r2SCAN + spin-orbit coupling run on C16H16I2O14Zn2 (C2), p-type transport (remark: The holes are so heavy that they may hop rather than move in bands, which the calculation assumes) finished: highest power factor normalised by the relaxation time at room temperature = 3.6 ×10¹⁰ W/(m K² s), highest power factor normalised by the relaxation time at 600 K = 3.0 ×10¹⁰ W/(m K² s), highest power factor normalised by the relaxation time at 900 K = 2.5 ×10¹⁰ W/(m K² s)
HSE06 + spin-orbit coupling run on h-BN, conduction-band electrons finished: highest power factor normalised by the relaxation time at room temperature = 6.4 ×10¹⁰ W/(m K² s), highest power factor normalised by the relaxation time at 600 K = 18 ×10¹⁰ W/(m K² s), highest power factor normalised by the relaxation time at 900 K = 39 ×10¹⁰ W/(m K² s)
HSE06 + spin-orbit coupling run on LaF3 (P6_3/mmc), p-type transport finished: highest power factor normalised by the relaxation time at room temperature = 13 ×10¹⁰ W/(m K² s), highest power factor normalised by the relaxation time at 600 K = 34 ×10¹⁰ W/(m K² s), highest power factor normalised by the relaxation time at 900 K = 50 ×10¹⁰ W/(m K² s)
r2SCAN + spin-orbit coupling run on MgCdTe2 (P3m1), p-type transport finished: highest power factor normalised by the relaxation time at room temperature = 5.8 ×10¹⁰ W/(m K² s), highest power factor normalised by the relaxation time at 600 K = 16 ×10¹⁰ W/(m K² s), highest power factor normalised by the relaxation time at 900 K = 27 ×10¹⁰ W/(m K² s)
HSE06 + spin-orbit coupling run on Ba6HfO8 (Fm-3m), conduction-band electrons finished: highest power factor normalised by the relaxation time at room temperature = 9.1 ×10¹⁰ W/(m K² s), highest power factor normalised by the relaxation time at 600 K = 30 ×10¹⁰ W/(m K² s), highest power factor normalised by the relaxation time at 900 K = 55 ×10¹⁰ W/(m K² s)
HSE06 + spin-orbit coupling run on YSbS3 (P2_1/m), p-type transport finished: maximum power factor per unit relaxation time (PF/τ) for Seebeck magnitudes ≥ 100 μV/K at room temperature = 4.5 ×10¹⁰ W/(m K² s)
r2SCAN + spin-orbit coupling run on TaO2 (Pbca), holes (remark: The undoped crystal's own electrons and holes change the coefficient by 10 μV/K or more up to 10²¹ per cm³ at 300 K, up to 10²¹ at 600 K and up to 10²¹ at 900 K, and the second set's often at heavier doping and lower temperature too. Those values, of which some even have their sign reversed, hang on the overlap, and on giving electrons and holes the same relaxation time. r2SCAN can close a real gap. HSE06 gives these bands a gap of 0.45 eV) finished: highest power factor normalised by the relaxation time at room temperature = 21 ×10¹⁰ W/(m K² s), highest power factor normalised by the relaxation time at 600 K = 20 ×10¹⁰ W/(m K² s), highest power factor normalised by the relaxation time at 900 K = 8.0 ×10¹⁰ W/(m K² s)
HSE06 + spin-orbit coupling run on Hf3Pd4As4 (Pm), p-type transport finished: highest power factor normalised by the relaxation time at room temperature = 3.3 ×10¹⁰ W/(m K² s), highest power factor normalised by the relaxation time at 600 K = 5.8 ×10¹⁰ W/(m K² s), highest power factor normalised by the relaxation time at 900 K = 6.5 ×10¹⁰ W/(m K² s)
r2SCAN + spin-orbit coupling run on CaAlF5 (P21/c), holes (remark: The holes are so heavy that they may hop rather than move in bands, which the calculation assumes) finished: highest power factor normalised by the relaxation time at room temperature = 7.7 ×10¹⁰ W/(m K² s), highest power factor normalised by the relaxation time at 600 K = 7.1 ×10¹⁰ W/(m K² s), highest power factor normalised by the relaxation time at 900 K = 5.7 ×10¹⁰ W/(m K² s)
r2SCAN + spin-orbit coupling run on CdZn3Te4 (P-43m), conduction-band electrons finished: maximum power factor per unit relaxation time (PF/τ) for Seebeck magnitudes ≥ 100 μV/K at 600 K = 3.5 ×10¹⁰ W/(m K² s)
HSE06 + spin-orbit coupling run on NaGe3P3 (Pmc2_1), conduction-band electrons finished: maximum power factor per unit relaxation time (PF/τ) for Seebeck magnitudes ≥ 100 μV/K at room temperature = 2.4 ×10¹⁰ W/(m K² s)
r2SCAN + spin-orbit coupling run on Mg(NO3)2 (Pa-3), holes (remark: The holes are so heavy that they may hop rather than move in bands, which the calculation assumes) finished: highest power factor normalised by the relaxation time at room temperature = 4.1 ×10¹⁰ W/(m K² s), highest power factor normalised by the relaxation time at 600 K = 5.7 ×10¹⁰ W/(m K² s), highest power factor normalised by the relaxation time at 900 K = 6.4 ×10¹⁰ W/(m K² s)
r2SCAN + spin-orbit coupling run on AgZn2GaS4 (I-42m), p-type transport finished: highest power factor normalised by the relaxation time at room temperature = 21 ×10¹⁰ W/(m K² s), highest power factor normalised by the relaxation time at 600 K = 46 ×10¹⁰ W/(m K² s), highest power factor normalised by the relaxation time at 900 K = 59 ×10¹⁰ W/(m K² s)
r2SCAN + spin-orbit coupling run on Ca3Si9B36C (R3m), conduction-band electrons finished: highest power factor normalised by the relaxation time at room temperature = 5.3 ×10¹⁰ W/(m K² s), highest power factor normalised by the relaxation time at 600 K = 13 ×10¹⁰ W/(m K² s), highest power factor normalised by the relaxation time at 900 K = 22 ×10¹⁰ W/(m K² s)
HSE06 + spin-orbit coupling run on MgCdS2 (Cm), holes finished: maximum power factor per unit relaxation time (PF/τ) for Seebeck magnitudes ≥ 100 μV/K at room temperature = 15 ×10¹⁰ W/(m K² s)
r2SCAN + spin-orbit coupling run on CaPd2F6 (C2/c), holes (remark: The undoped crystal's own electrons and holes change the coefficient by 10 μV/K or more up to 10¹⁹ per cm³ at 900 K, and the second set's often at heavier doping and lower temperature too. Those values hang on the gap, and on giving electrons and holes the same relaxation time. r2SCAN usually makes a gap too narrow. HSE06 gives these bands a gap of 2.71 eV) finished: highest power factor normalised by the relaxation time at room temperature = 11 ×10¹⁰ W/(m K² s), highest power factor normalised by the relaxation time at 600 K = 19 ×10¹⁰ W/(m K² s), highest power factor normalised by the relaxation time at 900 K = 24 ×10¹⁰ W/(m K² s)